Simulation summary

When gold-197 Mössbauer spectra of intermetallic Mg3Pd12Au in No. 123 is calculated with r²SCAN, the quadrupole splitting (Au) is 0.08 mm/s. We ran r²SCAN on iridium-193 Mössbauer spectra of intermetallic Ba8IrPdAu2 in No. 10 and found that its quadrupole splitting (Ir) is -0.76 mm/s, its field gradient Vzz (Ir) is -4.87 ×10²¹ V/m² and its field gradient's asymmetry (Ir) is 0.30. We ran r²SCAN on gold-197 Mössbauer spectra of intermetallic Pd5Au4Al4 in No. 87 and found that its quadrupole splitting (Au) is 0.47 mm/s, its field gradient Vzz (Au) is 4.16 ×10²¹ V/m² and its field gradient's asymmetry (Au) is 0.58. When gold-197 Mössbauer spectra of intermetallic Ti5Mn4Au in No. 123 is calculated with r²SCAN, the quadrupole splitting (Au) is -2.02 mm/s, the field gradient Vzz (Au) is -19.1 ×10²¹ V/m² and the field gradient's asymmetry (Au) is 0.00. We ran r²SCAN on gold-197 Mössbauer spectra of Cs2NaAu3C6N6 in No. 194 and found that its quadrupole splitting (Au) is -9.62 mm/s, its field gradient Vzz (Au) is -90.5 ×10²¹ V/m² and its field gradient's asymmetry (Au) is 0.09. We ran r²SCAN on iridium-193 Mössbauer spectra of zirconium iridium silicide Zr2IrSi2 in No. 12 and found that its quadrupole splitting (Ir) is 2.06 mm/s, its field gradient Vzz (Ir) is 12.5 ×10²¹ V/m² and its field gradient's asymmetry (Ir) is 0.66. When iridium-193 Mössbauer spectra of intermetallic ScIr2Zn in No. 123 is calculated with r²SCAN, the quadrupole splitting (Ir) is -0.51 mm/s, the field gradient Vzz (Ir) is -3.32 ×10²¹ V/m² and the field gradient's asymmetry (Ir) is 0.00. We ran r²SCAN on gold-197 Mössbauer spectra of strontium platinum gold arsenide Sr2Pt4AuAs3 in No. 115 and found that its quadrupole splitting (Au) is 0.74 mm/s, its field gradient Vzz (Au) is 6.99 ×10²¹ V/m² and its field gradient's asymmetry (Au) is 0.00. We ran r²SCAN on iridium-193 Mössbauer spectra of intermetallic Co4Rh3Ir2 in No. 12 and found that its quadrupole splitting (Ir) is 0.74 mm/s, its field gradient Vzz (Ir) is 4.78 ×10²¹ V/m² and its field gradient's asymmetry (Ir) is 0.19. We ran r²SCAN on gold-197 Mössbauer spectra of zirconium gold germanide Zr2AuGe2 in No. 127 and found that its quadrupole splitting (Au) is -0.88 mm/s, its field gradient Vzz (Au) is -8.29 ×10²¹ V/m² and its field gradient's asymmetry (Au) is 0.00. We ran r²SCAN on the 197Au Mössbauer spectrum of Pd2AuBi2 in P4/mbm and found that its quadrupole splitting (Au) is 1.99 mm/s, its field gradient Vzz (Au) is 18.8 ×10²¹ V/m² and its field gradient's asymmetry (Au) is 0.00. When the 197Au Mössbauer spectrum of Mg3Au2Zn3 in Cmcm is calculated with r²SCAN, the quadrupole splitting (Au) is 1.85 mm/s, the field gradient Vzz (Au) is 15.1 ×10²¹ V/m² and the field gradient's asymmetry (Au) is 0.99. When gold-197 Mössbauer spectra of intermetallic SrMg4Au2 in No. 136 is calculated with r²SCAN, the quadrupole splitting (Au) is 1.74 mm/s, the field gradient Vzz (Au) is 16.2 ×10²¹ V/m² and the field gradient's asymmetry (Au) is 0.26. When the 193Ir Mössbauer spectrum of La2RhIrGe2 in Pmc21 is calculated with r²SCAN, the quadrupole splitting (Ir) is 3.96 mm/s, the field gradient Vzz (Ir) is 25.6 ×10²¹ V/m² and the field gradient's asymmetry (Ir) is 0.09. We ran r²SCAN on gold-197 Mössbauer spectra of intermetallic Ba2Pt3AuZn4 in No. 115 and found that its quadrupole splitting (Au) is 3.04 mm/s, its field gradient Vzz (Au) is 28.6 ×10²¹ V/m² and its field gradient's asymmetry (Au) is 0.00. When gold-197 Mössbauer spectra of InAu2AgMg2Y3 in No. 38 is calculated with r²SCAN, the quadrupole splitting (Au) is 2.20 mm/s, the field gradient Vzz (Au) is 20.7 ×10²¹ V/m² and the field gradient's asymmetry (Au) is 0.17. When iridium-193 Mössbauer spectra of intermetallic Y3IrAl3Sn2 in No. 189 is calculated with r²SCAN, the quadrupole splitting (Ir) is 0.15 mm/s, the field gradient Vzz (Ir) is 0.95 ×10²¹ V/m² and the field gradient's asymmetry (Ir) is 0.00. We ran r²SCAN on iridium-193 Mössbauer spectra of intermetallic La3Ir2PtZn3 in No. 189 and found that its quadrupole splitting (Ir) is 3.07 mm/s, its field gradient Vzz (Ir) is 19.9 ×10²¹ V/m² and its field gradient's asymmetry (Ir) is 0.00. When gold-197 Mössbauer spectra of intermetallic Mg2Pd5Au in No. 139 is calculated with r²SCAN, the quadrupole splitting (Au) is -1.48 mm/s, the field gradient Vzz (Au) is -13.9 ×10²¹ V/m² and the field gradient's asymmetry (Au) is 0.00. When gold-197 Mössbauer spectra of intermetallic Ti3Rh4Au in No. 123 is calculated with r²SCAN, the quadrupole splitting (Au) is -0.29 mm/s, the field gradient Vzz (Au) is -2.78 ×10²¹ V/m² and the field gradient's asymmetry (Au) is 0.00. We ran r²SCAN on iridium-193 Mössbauer spectra of intermetallic La2IrAg in No. 11 and found that its quadrupole splitting (Ir) is -2.67 mm/s, its field gradient Vzz (Ir) is -15.9 ×10²¹ V/m² and its field gradient's asymmetry (Ir) is 0.75. When gold-197 Mössbauer spectra of intermetallic Ba3AuBi3 in No. 44 is calculated with r²SCAN+rVV10, the quadrupole splitting (Au) is 3.92 mm/s, the field gradient Vzz (Au) is 36.7 ×10²¹ V/m² and the field gradient's asymmetry (Au) is 0.20. When the 197Au Mössbauer spectrum of AuAsSe in P21/c is calculated with r²SCAN+rVV10, the quadrupole splitting (Au) is 3.44 mm/s, the field gradient Vzz (Au) is 30.9 ×10²¹ V/m² and the field gradient's asymmetry (Au) is 0.54. We ran r²SCAN on gold-197 Mössbauer spectra of intermetallic ScAu in No. 63 and found that its quadrupole splitting (Au) is 2.79 mm/s, its field gradient Vzz (Au) is 26.3 ×10²¹ V/m² and its field gradient's asymmetry (Au) is 0.08.